Q: What does r²SCAN give for the carbon interstitial (C_i) in the vicinity of the SiO2–4H-SiC(11-20) interface (0.7 Å into the amorphous SiO2 from interface 2, bonded to 1 C + 1 O at charge +2, bonded to 1 O + 2 Si at charge -2) (remark: one site in one model; one charge is only metastable; a lower electronic state wasn't relaxed; includes a wider rearrangement of the stack; the defect moves or rebonds away from this site; its depth differs with its charge; the same calculation in HSE06 missed its lab check)?
A: The (-1/-2) charge transition level above the VBM of 4H-SiC is 4.08 eV.